DFT results

Within r²SCAN shifted to the HSE06 gap, V2MgAg2BaO8 (No. 147) is found to have a n∞ of 2.07, an ion-clamped dielectric constant of 4.27, a real refractive index (589 nm) of 2.12, a birefringence Δn at long wavelengths of 0.049, a Δn(589 nm) of 0.049 and a reciprocal dispersive power of 25. ScNpBr6 (C2/m) was studied in r²SCAN+rVV10 shifted to the HSE06 gap, where its n∞ equals 1.97, its ion-clamped dielectric constant equals 3.88, its real refractive index (589 nm) equals 2.05, its birefringence Δn at long wavelengths equals 0.127, its Δn(589 nm) equals 0.187 and its reciprocal dispersive power equals 13.